DFT results

| formula | symmetry | theory | energy above hull (E$_{hull}$) [meV atom⁻¹] | E$_{coh}$ [eV/atom] | mass per unit volume [g cm⁻³] | E$_{form}$ (SOC) [eV/atom] |
|---|---|---|---|---|---|---|
| Y6UO12 | R-3 | DFT-r2SCAN | 0.0 | 7.22 | 5.98 | -3.848 |